First-principles data

Br<sub>6</sub>Cs<sub>2</sub>GaIn (Fm-3m, cubic) was studied in hybrid DFT (HSE06), where its computed smallest direct gap equals 1.39 eV.